Calculated properties

Ti2CSb in R-3m, rhombohedral, carbon-site boron (B_C), 1 in 7 by HSEsol -> electronic density of states near the Fermi level (within about 0.4 eV) 0.603 states/eV per atom